With r²SCAN + SOC, we obtain for ordered Cd₀.₂₅Zn₀.₇₅Se (P4̄3m) a undoped Seebeck coefficient (900 K) of -582 μV/K.